formula & space group & case & theory & ΔE_sub [eV] \\
\hline
La2Y2Ge2O & I4/mmm & oxygen-site chlorine (Cl_{O}), 1 in 5 & HSE06 & 4.75 \\